Calculated properties

cadmium tin arsenide [Ama2]; PET-MAD-S 1.6 (machine-learned potential); volume: 28.5 Å³/atom
C16H28CuN2O2 [C2/c], (100) biaxial strain, ε∥ = -2.25%, ε⊥ = 0; r2SCAN+D4 (remark: doubtful); hole mass (harmonic mean over directions): 5.689 m_e
A15 PtNb3, (110) biaxial strain, ε∥ = -3%, ε⊥ = 0; HSE12s; density of states within about 0.2 eV of the Fermi level: 0.965 states/eV per atom; energy relative to the unstrained cell: 53.16 meV/atom; mean in-plane stress, positive in tension: -17.83 GPa
B8P6SbAs [Amm2], -2.4% uniaxial strain parallel to [001]; HSE06 hybrid DFT; lattice constant a: 6.591 Å; lattice constant b: 6.590 Å; lattice constant c: 9.041 Å; density: 3.966 g/cm³; mean distance to the nearest neighbour: 1.963 Å; shortest distance from Sb to its first shell of neighbours: 2.172 Å
RhMnCaP2 [I-4m2]; r2SCAN meta-GGA; computed band gap: 0.00 eV
Ta3NaK2O9 [P-3m1], under biaxial strain of -0.8% in the (0001) plane; r2SCAN meta-GGA; energy relative to the unstrained cell: 2.031 meV/atom; mean in-plane stress, positive in tension: -2.998 GPa
AlBiPAs [Cm]; vdW-DF2 (remark: doubtful: it includes the strain energy of another functional's geometry); energy of formation: -0.18 eV/atom
NiRuF6 [P312], -3% uniaxial strain along [1-100]; r2SCAN meta-GGA; net moment: 0.50 μB/atom
Na2RbP [R3m], using the CsNa2P cell parameters; DFT (PBEsol); density of states within about 0.2 eV of the Fermi level: 0.220 states/eV per atom; mean Fermi velocity: 1.347 10⁵ m/s
NbFeO3 [R-3c]; r2SCAN meta-GGA; net moment: 0.60 μB/atom
SbGaF6 [R-3]; DFT (PBEsol); energy of formation: -2.42 eV/atom
PtHfO4 [Cmmm], initial space group Cmmm; RPA@r2SCAN; energy relative to the I41md structure: -18.09 meV/atom